crystal; space group; case; method; volume [A^3/atom]
tetragonal Hf₂CTe₂; I4/mmm; -; PBE+D3(BJ); 24.6
orthorhombic La₂Au₃Sb; Pmm2; -; DFT-PBE; 26.0
tetragonal SrGa₂TiO₆; P4/mmm; -; DFT-PBEsol; 10.7
trigonal GeC₅; P3m1; ε_biax = +1.2% in the (0001) plane; GFN1-xTB (tight binding); 7.7